Crystal, Symmetry, Method, Volume [Å³ per atom]
Y5Pd2Au, P4/ncc, DFT-r2SCAN, 25
CNZr2, No. 227, DFT-r2SCAN, 13
Ir4Os4Ta3VZn4, No. 215, DFT-r2SCAN, 14
C4Hf4Sn3Ta2, No. 194, DFT-r2SCAN, 16
TiSi2-type Al2Ru, -, DFT-r2SCAN, 14
Ga2Zn7, No. 162, DFT-r2SCAN, 15
AcI3, P63/mmc, r2SCAN+rVV10, 53
Mg2TiSn2Se8, P212121, DFT-r2SCAN, 26